First-principles data

## PaSc₂Fe (Cmcm), (023) facet, treated as non-magnetic
DFT-r2SCAN results
vacuum work function: 3.59 eV

## Sb2TeSe2 (R-3m)
phonons at Γ and the response to a field (r²SCAN+rVV10) results
ε_s (AMSET input): 246.3
effective polar optical phonon energy: 20 meV

## sulfur (S) (R3̄), (145̄0) facet
r²SCAN+rVV10 results
surface energy γ: 0.19 J m-2

## zinc rhodium oxide spinel
DFT-r2SCAN results
lattice thermal conductivity along the most conductive direction at room temperature (BTE, r2SCAN): 52.39 W/(m·K)
κ_L(isotopically pure)/κ_L(natural) − 1 (r2SCAN, 300 K): 4.16 %

## KAg3S2 (Fd-3m), (100) surface
r²SCAN+rVV10 results
surface energy γ: 0.45 J m-2

## La₅Sb₃ (P6₃/mcm)
DFT-r2SCAN results
cell volume per atom: 33.2 Å^3/atom

## In2MoO6 (P42/mnm)
DFT-r2SCAN results
K_0: 189 GPa

## AgCuHgSnTe₄ (I4̄)
r²SCAN+rVV10 results
cell volume per atom: 31.4 Å^3/atom

## ScAgIn₂ (P4/mmm)
DFT-r2SCAN results
K_0: 77 GPa

## NaAs (P2₁2₁2₁)
DFT-HSE06 results
cell volume per atom: 24.3 Å^3/atom

## Li₂CeN₂ (P3̄m1), (0001) facet
DFT-r2SCAN results
ionization energy: 2.81 eV

## InZr2S4 (P2/m)
r²SCAN+rVV10 results
plasma frequency ω_p along a: 3.08 eV
ω_p,b: 3.57 eV
plasma frequency along the c axis: 1.47 eV
max. eigenvalue of the ω_p tensor: 3.57 eV